Simulation summary

When the elementary step Mo(CH3C(O)CHC(CH2)O)(ads) → Mo(ads) + CH3C(O)CHC(CH2)O(ads) on the Mo(321) surface is calculated with rev-vdW-DF2, the Mo–C distance in the transition state, breaking bond is 2.95 Å, the rigid-slab imaginary frequency at the first-order saddle point, given as a positive number is 58 1/cm, the Bader charge on the adsorbate in the transition state (net) is -2.11 e and the zero-point energy contribution to the forward activation barrier is 0.00 eV.
We ran rev-vdW-DF2 on the transfer of (CH3)3CNH2 from adsorbed Mo((CH3)3CNH2)(NH2) to the Mo/N-terminated β-Mo2N(001) surface to leave adsorbed Mo(NH2) (remark: an earlier saddle may be higher) and found that its Mo–C distance in the transition state, breaking bond is 3.45 Å, its rigid-slab imaginary frequency at the first-order saddle point, given as a positive number is 120 1/cm, its Bader charge on the adsorbate in the transition state (net) is -0.08 e and its zero-point energy contribution to the forward activation barrier is -0.07 eV.